Si(OEt)4 adsorbed on Ge(100)-(2×1), with one H on each dimer atom, coverage 0.78 per nm², intact
functional: r2SCAN+rVV10
shortest nonbonded distance from adsorbate O to surface H: 2.41 Å

CO2 on β-Si3N4(0001) with 6.0 F and 6.0 NH per nm², coverage 0.67 × 10¹⁴ cm⁻², molecular state
functional: r2SCAN+rVV10
shortest nonbonded distance from adsorbate O to surface H: 2.38 Å
largest change in C-O bond length on adsorption: 0.003 Å

SiMe3(OEt) adsorbed on Si(100)-(2×1), with one H on each dimer atom, coverage 0.85 × 10¹⁴ cm⁻², molecular state
functional: r2SCAN+rVV10
shortest nonbonded distance from adsorbate O to surface H: 2.64 Å